First-principles data

HSEsol run on (100) t-HfO2 surface, 9.0 Å film finished: E_vac − E_VBM = 6.2 eV
DFT (PBEsol) run on Si5C4Ge (space group I-4m2), P-for-C substitution (site 1 of 2), 25% P finished: average DOS within approximately ±0.4 eV of the Fermi level = 0.117 states/eV per atom
optB88-vdW run on (001) PdSi surface (space group P213), 4.9 Å film (remark: doubtful) finished: average DOS within approximately ±0.2 eV of the Fermi level = 0.245 states/eV per atom
r2SCAN meta-GGA run on Ti3CN2 (space group C2/m), (100) surface, 13.5 Å film finished: average DOS within approximately ±0.2 eV of the Fermi level = 0.343 states/eV per atom
DFT-LDA run on (001) PdCoSi2 surface (space group P21), 9.2 Å film finished: WF = 4.9 eV
SevenNet-l3i5 (machine-learned potential) run on AlGa3O6 (space group Cm), neutral Ga-site vacancy (site 1 of 3), 30-atom cell, from the pure elements finished: ΔE_f = 9.1 eV
DFT-LDA run on (10-11) Pt4Os surface (space group R-3m), 7.1 Å film finished: WF = 5.9 eV
PBE+D3(BJ) run on Sb2SSeTe (space group R3m), sheet, 2 layers finished: cleavage energy = 0.4 J/m²